First-principles data

Task: estimate the DFT-r2SCAN result for Cu3Ti3S8 [R-3m, No. 166].
Answer: cell parameter a 7.010 Å and lattice parameter c 17.45 Å

Task: estimate the DFT (LDA) result for neutral Te_Sc (13-fold site) in CoSc6Te2 [P-62m, No. 189] (27 atoms per supercell).
Answer: DOS within ~0.4 eV of EF 1.005 states/eV per atom

Task: estimate the DFT-PBEsol result for the (100) surface plane of AgNa2AsS4 [I-4, No. 82] (3.5 Å slab).
Answer: ionization energy 6.02 eV

Task: estimate the DFT-PBEsol result for CuAgHf2 [P4mm, No. 99].
Answer: DOS within ~0.2 eV of EF 0.527 states/eV per atom, mean carrier speed at the Fermi energy 4.823 10⁵ m/s, isotropic shear modulus μ (Hill approximation) 59.09 GPa, E_Hill 154.7 GPa, C11 186.9 GPa and C12 102.6 GPa

Task: estimate the DFT-PBEsol result for Pb substituting for Ga (next to 4 N) in Ga3Al2N4P [Cm] (1 in 9).
Answer: substitution energy 3.22 eV

Task: estimate the optB86b-vdW result for Pb_Si in ZnCu2SiSe4 [Pmn2_1, No. 31] (sublattice concentration 1/4) (remark: doubtful: it includes the strain energy of another functional's geometry).
Answer: substitution energy 1.02 eV

Task: estimate the r2SCAN+rVV10 result for Na_Ca in Co-åkermanite (CoCa2Si2O7) (sublattice concentration 1/8).
Answer: computed widest DOS gap near the Fermi level EF 2.009 eV and computed HOMO-LUMO gap 0.000 eV

Task: estimate the DFT-r2SCAN result for In_Al in AlTi3B4 [Pmmm, No. 47] (sublattice concentration 1/4).
Answer: substitution energy 1.05 eV

Task: estimate the r2SCAN+rVV10 result for Sc_Lu in InCuLu [P31m, No. 157] (sublattice concentration 1/9) (remark: doubtful: it includes the strain energy of another functional's geometry).
Answer: substitution energy 0.11 eV

Q: What does PET-OMat-S (machine-learned potential) give for neutral V_Se (site 4 of 7) in MoW3SSe7 [Pm, No. 6] (24-atom cell, μi = μi(pure element)) (remark: doubtful: it includes the strain energy of another functional's geometry)?
A: The E_f is 2.87 eV.

Task: estimate the DFT-PBEsol result for a neutral Mg vacancy in Sr3MgP [Pm-3m] (40-atom cell, from the pure elements) (remark: doubtful).
Answer: E_f 0.32 eV

Task: estimate the DFT-r2SCAN result for neutral Pd_Al (11-fold site) in Al6PdGe2 [P31m, No. 157] (27-atom cell, μi = μi(pure element)) (remark: doubtful: it includes the strain energy of another functional's geometry).
Answer: E_f -1.45 eV